Computed values

Calculations on the etch step (*N)2SiF2 + H2(g) → (*N)SiHF2 + *NH (H2 breaking the Si-N back bond; once the site has reacted with 1 HF; the site also has a dative bond to *NH2) on β-Si3N4(0001) with 6.0 × 10^14 cm⁻² NH2 and 6.0 × 10^14 cm⁻² NH (cell area 1.50 nm²) with transition-state theory on RPBE//r2SCAN+rVV10 (remark: r2SCAN+rVV10 missed its lab check on barriers) yield a log10(rate/s⁻¹) per free site, from the gas at 1 Torr and 25 °C of -29.8, a log10(rate/s⁻¹) per free site, from the gas at 1 Torr and 250 °C of -15.5 and a log10(rate/s⁻¹) per free site, from the gas at 1 Torr and 600 °C of -8.0.
Calculations on wurtzite AlN with In replacing Al at the 180° domain wall on (10-10) (inversion boundary IDB* with zigzag structure, defect with q = 0, periodic wall area 93 Å² per defect) with HSE06 on r2SCAN+rVV10 geometries (remark: not checked against measurements) yield a defect binding energy at the domain wall, where positive values favour binding of 0.006 eV and an absolute domain-to-domain energy difference of the defect of 0.000 eV.
With PBEsol (partly with r2SCAN force constants) + T-matrix and Boltzmann transport, we obtain for B on As's site in zinc-blende AlAs (space group F-43m) (charge -2, no free-carrier scattering) (remark: the same calculation in r2SCAN missed its lab check on dopants that give free carriers; the defect's scattering is probably a little low) a critical defect density nc for a 10% loss of lattice thermal conductivity (LTC) at room temperature of 1e+19 per cm³ and a critical defect density nc for a 50% loss of lattice thermal conductivity (LTC) at room temperature of 1.6e+20 per cm³.
Calculations on Ru diffusion via vacancies in TaN (space group P-6m2, no. 187) (substitutional on the Ta site, paired with V_Ta) with RPBE on r2SCAN geometries (remark: the same calculation in r2SCAN missed its lab check) yield an activation energy for diffusion with a frozen-in vacancy concentration of 2.31 eV.